First-principles data

Crystal, Symmetry, System, Functional, Calculated band gap [eV]
Mg3Zn3S2Se4, P3m1, at 4 GPa, HSE, 3.11